bare CoSi2(111), ending in a Si-Co-Si trilayer, ordered monolayer of the carboxylic acid C7H6O2 (R-COOH → RCOO* + ½ H2, R = phenyl), 3.28 molecules per nm², 2 per cell by rev-vdW-DF2 => avg. no. of bonds to substrate 2 per molecule, average O–Si bond length (molecule–surface) 1.80 Å, bond distance between the adsorbate O and the surface Co 2.00 Å
clean Rh(111) single-crystal surface, ordered monolayer of the phosphonic acid C6H2F5O3P (R-PO(OH)2 → RPO3H* + ½ H2, R = pentafluorophenyl), coverage 4.02 molecules nm⁻², 2 per surface cell by rev-vdW-DF2 => avg. no. of bonds to substrate 3 per molecule, average O–Rh bond length (molecule–surface) 2.27 Å
unpassivated (110) face of rutile-structured SnO2, ordered monolayer of the carboxylic acid C7H6O2 (R-COOH → RCOO* + H*, R = phenyl, H* on a surface anion), coverage 2.33 molecules nm⁻², 1 per surface cell by rev-vdW-DF2 (remark: sensitive to the slab's thickness) => avg. no. of bonds to substrate 2 per molecule, average O–Sn bond length (molecule–surface) 2.17 Å
bare rutile GeO2(110), ordered monolayer of the carboxylic acid C7H6O2 (R-COOH → RCOO* + H*, R = phenyl, H* on a surface anion), 3.74 molecules per nm², 2 per cell by rev-vdW-DF2 (remark: sensitive to the slab's thickness) => avg. no. of bonds to substrate 1.5 per molecule, average O–Ge bond length (molecule–surface) 2.00 Å
clean Pt(111) single-crystal surface, ordered monolayer of the carboxylic acid C3H6O2 (R-COOH → RCOO* + ½ H2, R = ethyl), coverage 5 molecules nm⁻², 1 per surface cell by rev-vdW-DF2 => avg. no. of bonds to substrate 2 per molecule, average O–Pt bond length (molecule–surface) 2.12 Å
bare β-Ga2O3(010), ordered monolayer of C6H6O (R-OH → RO* + H*, R = phenyl, H* on a surface anion), coverage 1.46 molecules nm⁻², 1 per surface cell by rev-vdW-DF2 (remark: includes a rearrangement of the surface) => avg. no. of bonds to substrate 1 per molecule, bond distance between the adsorbate O and the surface Ga 1.84 Å
hydroxylated α-Al2O3(1-102), with 4.1 terminal OH and 4.1 bridging OH per nm², ordered monolayer of the aminosilane C10H17NSi (O-H* + R-SiMe2(NMe2) → O-SiMe2R* + HNMe2, R = phenyl), 2.05 molecules per nm², 1 per cell by rev-vdW-DF2 => avg. no. of bonds to substrate 1 per molecule, bond distance between the adsorbate Si and the surface O 1.65 Å